Computed values

crystal	space group	system	functional	remark	magnetic moment per atom [μB/atom]
(001)-oriented manganese dioxide surface	Fd-3m, cubic	4.0 Å slab	r2SCAN meta-GGA	not the ground state	1.00
Mn-Co-Zn compound MnCoZn2	I4/mmm, tetragonal	(100)-oriented surface, 5.5 Å slab	SOGGA	-	1.19
(110)-oriented Hg2CuTi-type CoGeMn2 surface	-	8.0 Å slab	r2SCAN meta-GGA	doubtful: the run may have ended in a false, metastable or unconverged electronic or spin state	2.05
CsNiI3	P63/mmc	(10-10) surface, 13.7 Å film	r2SCAN meta-GGA	not the ground state	0.40
VRuCoGa	P4mm	(110) surface, 8.4 Å film	DFT (PBEsol)	-	0.00
V-Ru-Co compound V4Ru3Co	P4/mmm, tetragonal	-	optPBE-vdW	-	0.20
Fe-Pt-Ni compound FePt2Ni6	C2/m, monoclinic	-	DFT (PBEsol)	-	0.77
Cr2TeO6	P42/mnm	-	DFT (PBEsol)	doubtful: this method may have relaxed the cell to another structure than the given one	0.46